A 2D sheet of ordered GaSe0.5S0.5 [R3m, No. 160] (1 ML) was studied in r2SCAN+D3(BJ) (remark: doubtful), where its EA equals 3.61 eV. A (110)-oriented surface of PbGe [F-43m, No. 216] (4.6 Å thick film) was studied in AM05, where its EA equals 3.82 eV. A (11-20)-oriented surface of YAlO3 [R-3c, No. 167] (10.6 Å thick film) was studied in PBE, where its EA equals 2.46 eV. Within AM05, a (010)-oriented surface of InGaS3 [Cc, No. 9] (10.0 Å thick film) is found to have an EA of 4.82 eV. A slab cut parallel to the (110) plane of InAs (roughly 9 angstroms thick) was studied in PBEsol, where its EA equals 4.07 eV. Within PBE, a (100)-oriented surface of ordered Sn0.5Ge0.5O2 [I-4m2, No. 119] (5.9 Å thick film) is found to have an EA of 5.27 eV. When HgTe (F-43m) is measured, the electron affinity is 5.5 eV. Within HSE06, the (110) surface of HgTe [F-43m] (6.9 Å film) is found to have an EA of 3.87 eV. Within revPBE, a (010)-oriented surface of BiSb3Se2Te4 [Cm, No. 8] (8.4 Å thick film) is found to have an EA of 3.96 eV.